W on Hf's site near the interface of monoclinic HfO2(001) on amorphous SiO2, interface 2 + 1.1 Å into m-HfO2, 7 oxygen neighbours by HSE06 (remark: one site in one model; shallow levels aren't counted; includes a wider rearrangement of the stack) → q_stable at E_F = E_VBM of monoclinic HfO2 2 e, stable charge state for a Fermi level at the conduction band bottom of monoclinic HfO2 -2 e
hydroxylated m-HfO2(-111) with 2.3 terminal and 2.3 bridging OH groups per nm², band of the antisymmetric Hf-O stretch of O bonded to four Hf (mixed with the Hf-O stretch of OH bonded to two Hf; one mode per cell) at the reacting site after the step O-HfCl3* + H2O → O-HfCl2(OH)* + HCl (earlier: HfCl4 binds at O-H and loses Cl as HCl), 1.3 nm² surface cell by PBEsol (remark: not checked against measurements; the product may have lower forms; less sure, as it couples to atoms that were held; rough, from few k-points) → IR band intensity per simulation cell (sum over both field directions parallel to the surface) 180 km/mol
solid C7H21B3ClN5 (SMILES CN(C)B1N(C)B(Cl)N(C)B(N(C)C)N1C), molecular solid, P21/c, 4 f.u. per primitive cell by rev-vdW-DF2 (remark: this method missed its lab check on differences between like compounds; this functional's sublimation energies depend on the pseudopotentials) → ΔE_sub (static, no vibrations) 116.3 kJ mol⁻¹, sublimation enthalpy at 298 K from the static energy with a −2RT correction 111.3 kJ mol⁻¹, cohesive energy of the crystal relative to unrelaxed molecules 118.6 kJ mol⁻¹, conformational energy change from the in-crystal to the relaxed gas-phase geometry -2.3 kJ mol⁻¹
La/V co-doped orthorhombic Pbcn HfO2 with 3.12% La and 3.12% V on the cation sites, relaxed lattice parameters and positions (zero stress), one Hf30LaVO64 SQS, no configurational averaging by r²SCAN+rVV10 (remark: not checked against measurements) → shortest cell edge in the pseudocubic setting 4.922 angstrom, second-longest pseudocubic lattice parameter 5.195 angstrom, pseudocubic long-axis length 5.698 angstrom
bare W(110), C atom (in CH3; bonded to 3 H, and to 3 W of the surface; one of 3 alike) of the adsorbed product of the step AlMe* → Al* + Me* (earlier: AlMe3 monomer dissociates at its bond to Me, then the fragment gives Me to the face), coverage 0.88 per nm² by RPBE ΔSCF on r²SCAN+rVV10 geometries (remark: its lab check passed, but had no case like this; the product may have lower forms) → E_B(C 1s) (E_F = 0, calibrated to one experimental line) 284.48 eV
dissociation of adsorbed N2H4 into adsorbed NH2NH and H on Ir(111) with 1.9 preadsorbed Cp ligands per nm², supercell area of 1.61 nm² by RPBE//rev-vdW-DF2 (remark: the layer has a lower arrangement that the search missed; the clean surface's cell may differ in width) → ΔE_a,app (covered − clean), with gas-phase reference states 0.56 eV
bromine loss from adsorbed SiBr2CH3 (SiBr2CH3* → SiBrCH3* + Br*) on the Si/Ti-terminated C54-TiSi2(131) slab with bulk axes a < b < c by optB88-vdW//rev-vdW-DF2 (remark: the same calculation in rev-vdW-DF2 missed its lab check) → intrinsic activation energy of the surface step, from the adsorbed reactant 0.02 eV
bare Ta(110) surface, reaction MoOCl4 → MoOCl3* + Cl* (dissociative adsorption), 1.23 nm² supercell by r²SCAN+rVV10 (remark: not checked against measurements; other bonds change too) → energy of reaction, from isolated reactants to product -9.43 eV
ZrSiO4 glass, reaction Zr-O + NH3 → Zr-NH2 + H-O of one molecule with one Zr-O bond, single site chosen for a low-energy TS and product: bond length 1.93 Å, Zr under attack bound to 7 O, departing O bound to 2 Zr with a bond angle of 116° by r²SCAN+rVV10 (remark: this method missed its lab check on reaction energies; a learned potential made the glass; other bonds change too; the search is unsure in glasses with a metal; the attacked bond doesn't fully break) → Δ_rG at 25 °C and gas partial pressures of 1 bar each -0.19 eV, Δ_rG at 400 °C and gas partial pressures of 1 bar each 0.47 eV, Δ_rG at 900 °C and gas partial pressures of 1 bar each 1.30 eV
Pd (palladium) in No. 225, interstitial Ar atom (Ar_{i}), energetically most favorable site, chemical potential taken from gaseous Ar by RPBE on rescaled r²SCAN geometries (remark: not checked against measurements; run without spin, though r2SCAN would give the crystal moments; the small cell strains the interstitial, raising its energy) → heat of solution without zero-point correction 8.20 eV, impurity solution energy after r2SCAN zero-point correction 8.23 eV
inward diffusion of O at the stepped Ru(10-15) surface, the most weakly bound atom of an adsorbed layer of 14.8 O atoms/nm² (15 per cell), with the others left on the surface, from its most stable site on the surface to that up to 2.15 Å deep by BEEF-vdW + harmonic transition-state theory on rescaled rev-vdW-DF2 geometries and vibrations (remark: not checked against measurements; the highest saddle may be that of a move along the surface) → log10 k (k in s⁻¹) at 200 °C -9.5, log10 k (k in s⁻¹) at 300 °C -5.6, log10 k (k in s⁻¹) at 400 °C -2.8
gaseous Se(vinyl), name: vinylselenium by binary-encounter-Bethe (BEB) theory on G0W0 levels//ωB97X-D3(BJ) (remark: not checked against measurements) → total ionization cross section at an incident electron energy of 10 eV 0.325 Å², total ionization cross section at an incident electron energy of 12 eV 1.05 Å², total ionization cross section at an incident electron energy of 15 eV 2.47 Å², total ionization cross section at an incident electron energy of 20 eV 4.66 Å², total ionization cross section at an incident electron energy of 30 eV 7.58 Å², total ionization cross section at an incident electron energy of 50 eV 9.56 Å²
the reaction Mo(CH2CHCH2)Cp(CO)2* → MoCp(CO)2* + CH2CHCH2* on Mo(321) precovered with 10.8 NH per nm², 1.67 nm² cell by harmonic transition-state theory on optB88-vdW//rev-vdW-DF2 (remark: the same calculation in rev-vdW-DF2 missed its lab check on clean surfaces' barriers; an adsorbed state may be short-lived; it may split as it lands; only an estimate, as no saddle converged; may be too fast, as any rise to the separated fragments isn't counted) → log10(k_1/s⁻¹), forward step, T = 200 °C -0.2, log10(k_1/s⁻¹), forward step, T = 300 °C 1.9, log10(k_1/s⁻¹), forward step, T = 400 °C 3.4
corundum (aluminium oxide), Hf–vacancy defect pair (HfAl–VO), lowest-energy configuration for each charge state by r2SCAN (remark: the spin is unsure; not checked against measurements) → trace of the relaxation volume tensor for q = -1, E_F at the VBM 9.7 Å^3, relaxation volume for q = -1, E_F at the CBM 1.7 Å^3
initially bare Si0.5Ge0.5(100), with buckled dimers (p(2×2)), after adsorbing 9.8 Br per nm², removal of one surface atom as SiBr4(g), 1.23 nm² cell by RPBE//r²SCAN+rVV10 (remark: not checked against measurements; a rebuilt layer, which a real surface needn't reach; an upper bound; one random arrangement of the alloy) → ΔE_removal at the most favorable site found, with any ligands drawn from the surface 0.27 eV
antipolar Pbca phase of Hf0.5Zr0.5O2 with 12.5% Ce substitution on the cation sublattice, on a (111) polar-phase template at +2% epitaxial strain, in its own energetically favored orientation, one Hf14Zr14Ce4O64 quasirandom configuration by r²SCAN+rVV10 → effective coordination number of Ce 6.8, average bond length l_av of Ce 2.284 angstrom, effective coordination number of Hf 6.8, average bond length l_av of Hf 2.155 angstrom, effective coordination number of Zr 6.8, average bond length l_av of Zr 2.167 angstrom